Computed values

AgAlSe2 (P3m1) (-1.5% biaxial strain in the (0001) plane, other dimensions held) was studied in OFR2, where its ΔE vs. the undeformed cell equals 5.100 meV/atom and its mean in-plane normal stress in the tension-positive convention equals -2.517 GPa. PtS (No. 84) (+1.5% biaxial strain parallel to (001), zero out-of-plane strain) was studied in DFT (PBEsol), where its ΔE vs. the undeformed cell equals 8.294 meV/atom and its mean in-plane normal stress in the tension-positive convention equals 5.075 GPa. ZnS (No. 156) (ε_biax = -1% in the (10-10) plane) was studied in r²SCAN+D3(BJ)-ATM, where its ΔE vs. the undeformed cell equals 1.727 meV/atom and its mean in-plane normal stress in the tension-positive convention equals -1.443 GPa. Within r2SCAN meta-GGA, In6NP2As3 (No. 156) (ε_biax = -2% in the (0001) plane) is found to have a ΔE vs. the undeformed cell of 8.677 meV/atom and a mean in-plane normal stress in the tension-positive convention of -2.818 GPa.